Calculated properties

With PBEsol+D3(BJ), we obtain for ordered Sr0.5Ca0.5ZnCl4 (space group I-4, No. 82) (remark: doubtful) a mh* (harmonic average over directions) of 1.510 m_e.